Simulation summary

crystal; space group; system; theory; result
As2Sc2Se2Zr; Pmmm; biaxially strained by +3% in the (010) plane; PBEsol; cell volume per atom 23 Å³/atom
C2GeSi; P6_3mc; -; PET-OMat-S+D3(BJ) (machine-learned potential); enthalpy of formation 0.0 eV per atom
L12 NbCo3; Pm-3m; -; r2SCAN; cell volume per atom 12 Å³/atom
PbSi7; I-42m; lattice parameters set to GeSi7 values; r2SCAN; "⟨dNN⟩ 2.330 Å; mean bond length between the Pb site and its 4 nearest neighbours 2.554 Å"
InGaAl4As6; C222; +1.2% biaxial strain in the (001) plane; PBEsol; "reciprocal of the direction-averaged inverse hole effective mass 0.167 m0; E_strained − E_unstrained 2.007 meV atom⁻¹; average in-plane stress (σxx + σyy)/2 (tensile > 0) 1.158 GPa"
HfSi6Ta2; C222; -; PBEsol; cell volume per atom 15 Å³/atom
Cs2H6InSc; Fm-3m; -; MACE-MPA-0 (machine-learned potential); lowest optical phonon frequency at Γ (imaginary shown as negative) 60.88 1/cm
In3Sn; Pmmn; -; PBE; cell volume per atom 28 Å³/atom
Ge2C; I-4m2; -; PBE; cell volume per atom 16 Å³/atom
As2Cl2MoTa; Cm; ε_[001] = -1.2%, uniaxial; LDA; mean density of states in a window of roughly ±0.2 eV centred on EF 0.478 states/eV per atom
CrMoS6; Fm-3m; -; RPBE; magnetic moment per atom 0.2 μB/atom
CdS2Zn; P-4m2; -; GW (G₀W₀@PBE); calculated Eg (direct) 2.198 eV